Formula; Symmetry; Case; Functional; Result
B35 iron germanide; -; Be_Ge (site 2 of 2), 1/18 substitution; PBEsol; "density of states within about 0.4 eV of the Fermi level 0.794 states/eV per atom; spin polarisation near the Fermi level -53.67 %; net spin moment of the cell 23.61 μB; largest spin moment on one atom 1.448 μB"
SrPd4Ag; F-43m; V_Sr^{×}, simulation box of 24 atoms; PBEsol; density of states within about 0.4 eV of the Fermi level 0.616 states/eV per atom
BaPd2Al; R-3m; Zn_Al, 1/8 substitution; r2SCAN; density of states within about 0.4 eV of the Fermi level 0.418 states/eV per atom
TiAl (titanium aluminide); P3m1; Hf_Ti (site 1 of 5), 1/20 substitution; r2SCAN; density of states within about 0.4 eV of the Fermi level 0.809 states/eV per atom
L12 Pt3Sn; Pm-3m; -; LDA (VWN); density of states within about 0.4 eV of the Fermi level 0.346 states/eV per atom
Y4PdGa12; Im-3m; V_Y^{×}, simulation box of 34 atoms; PBEsol; density of states within about 0.4 eV of the Fermi level 0.332 states/eV per atom
Hf2RhAl3; R-3m; Au_Rh, 1/4 substitution; WC; density of states within about 0.4 eV of the Fermi level 0.748 states/eV per atom
MnCoPd6; P4/mmm; -; r2SCAN; "density of states within about 0.4 eV of the Fermi level 0.771 states/eV per atom; spin polarisation near the Fermi level -34.01 %; largest spin moment on one atom 4.228 μB"
Ti2Ir3Pt3; Pmmm; -; PBEsol; density of states within about 0.4 eV of the Fermi level 0.469 states/eV per atom
SrLaRu2Si2; P4mm; -; HSE12s; density of states within about 0.4 eV of the Fermi level 0.509 states/eV per atom
ScAgGa; P31m; V_Ga^{×}, simulation box of 27 atoms; HSE12s; density of states within about 0.4 eV of the Fermi level 0.420 states/eV per atom
ScNi2Al3; P63/mmc; Al_Ni^{×}, simulation box of 48 atoms; PBEsol; density of states within about 0.4 eV of the Fermi level 0.435 states/eV per atom